Simulation summary

PBEsol+DMFT predicts that NiCo6Ge (No. 187) (under biaxial strain of +0.75% in the (0001) plane) has a largest long-lived d-shell local moment in the paramagnetic state of 0.687 Bohr magnetons, a max. instantaneous d moment of 1.566 Bohr magnetons and a quasiparticle mass enhancement factor m*/mb of 2.089.